{"formula": "NaOCN (sodium cyanate)", "sg": "R3m, no. 160", "xc": "r2SCAN", "strongest Raman line [cm-1]": 123, "strongest Raman line percent of area": 72, "strongest Raman line efficiency [×10⁻⁹ per cm per sr]": 170, "total Raman efficiency [×10⁻⁹ per cm per sr]": 230, "mean electronic permittivity": 2.14}
{"formula": "aluminum germanide Al6Ge5", "sg": "R-3c, no. 167", "xc": "r2SCAN", "strongest Raman line [cm-1]": 213, "strongest Raman line percent of area": 50, "strongest Raman line efficiency [×10⁻⁹ per cm per sr]": 220000, "total Raman efficiency [×10⁻⁹ per cm per sr]": 430000, "mean electronic permittivity": 27.41}